[PBEsol on HSE06 geometries] cubic C [Fd-3m, no. 227], S_C-S_C complex, charge +1, spin 1/2, about C2h symmetry, nucleus: C with 3 C at 1.51 to 1.55 Å and 1 S at 1.73 Å, 1.73 Å from the atom with the most spin, mean of 4 alike: isotropic ¹³C hyperfine coupling a = 98.7 MHz, axial ¹³C hyperfine coupling b (A∥ = a + 2b) = 8.96 MHz, net spin on the atom (in its Voronoi cell) = 0.085 electrons